Calculated properties

single Ru adatom at the triangular-microfacet B-type step edge of Ru(0001), Ta-substituted at every third edge site by transition-state theory on RPBE with PBEsol's prefactor (remark: the same calculation in r2SCAN+rVV10 missed its lab check on barriers; the added element's arrangement is assumed; the prefactor is assumed, and may be tenfold off) → rate constant k(25 °C) per path for descent of the step by the exchange mechanism 36 s⁻¹, rate constant k(100 °C) per path for descent of the step by the exchange mechanism 5900 s⁻¹, rate constant k(250 °C) per path for descent of the step by the exchange mechanism 2e+06 s⁻¹, rate constant k(400 °C) per path for descent of the step by the exchange mechanism 5e+07 s⁻¹
a single Ni adatom at an A step (with a square microfacet) of Hf(0001) by transition-state theory on RPBE with PBEsol's prefactor (remark: the same calculation in r2SCAN+rVV10 missed its lab check on barriers; the slab's magnetism may be an artefact; the prefactor is assumed, and may be tenfold off) → rate constant k(25 °C) per path for descent of the step by the exchange mechanism 0.0051 s⁻¹, rate constant k(100 °C) per path for descent of the step by the exchange mechanism 4.8 s⁻¹, rate constant k(250 °C) per path for descent of the step by the exchange mechanism 12000 s⁻¹, rate constant k(400 °C) per path for descent of the step by the exchange mechanism 880000 s⁻¹
one adsorbed Nb atom at a close-packed step edge of Nb(110) by transition-state theory on r²SCAN+rVV10 with PBEsol's prefactor (remark: this method missed its lab check on barriers; the slab's magnetism may be an artefact; the prefactor is assumed, and may be tenfold off) → rate constant k(25 °C) per path for descent of the step by the exchange mechanism 8.7e+07 s⁻¹, rate constant k(100 °C) per path for descent of the step by the exchange mechanism 6.2e+08 s⁻¹, rate constant k(250 °C) per path for descent of the step by the exchange mechanism 5.7e+09 s⁻¹, rate constant k(400 °C) per path for descent of the step by the exchange mechanism 2e+10 s⁻¹
Ta monomer at a close-packed step on Ir(100) by transition-state theory on RPBE with r²SCAN+rVV10's prefactor (remark: the same calculation in r2SCAN+rVV10 missed its lab check on barriers; the prefactor is assumed, and may be tenfold off) → rate constant k(25 °C) per path for descent of the step by the exchange mechanism 3.1e-08 s⁻¹, rate constant k(100 °C) per path for descent of the step by the exchange mechanism 0.00031 s⁻¹, rate constant k(250 °C) per path for descent of the step by the exchange mechanism 11 s⁻¹, rate constant k(400 °C) per path for descent of the step by the exchange mechanism 3700 s⁻¹
single Pd adatom at a triangular-microfacet step edge (B step) on the (111) face of Cu by transition-state theory on r²SCAN+rVV10 (remark: this method missed its lab check on barriers; the prefactor is assumed, and may be tenfold off; only a scale, as the barrier is under 3 kT) → rate constant k(250 °C) per path for descent of the step by the exchange mechanism 2e+11 s⁻¹, rate constant k(400 °C) per path for descent of the step by the exchange mechanism 3.3e+11 s⁻¹
Al monomer at a close-packed step on Au(100) by transition-state theory on RPBE with r²SCAN+rVV10's prefactor (remark: the same calculation in r2SCAN+rVV10 missed its lab check on barriers; a lower route may have been missed; a lower site may have been missed; the prefactor is assumed, and may be tenfold off) → rate constant k(25 °C) per path for descent of the step by the exchange mechanism 0.093 s⁻¹, rate constant k(100 °C) per path for descent of the step by the exchange mechanism 58 s⁻¹, rate constant k(250 °C) per path for descent of the step by the exchange mechanism 90000 s⁻¹, rate constant k(400 °C) per path for descent of the step by the exchange mechanism 5.3e+06 s⁻¹
a single Mo adatom at an A step (with a square microfacet) of fcc Co(111) by transition-state theory on RPBE (remark: the same calculation in r2SCAN+rVV10 missed its lab check on barriers; the adatom is metastable, as it's lower once it enters or rearranges the surface; functionals disagree on its spin; the prefactor is assumed, and may be tenfold off; only a scale, as the barrier is under 3 kT) → rate constant k(400 °C) per path for descent of the step by the exchange mechanism 1.8e+11 s⁻¹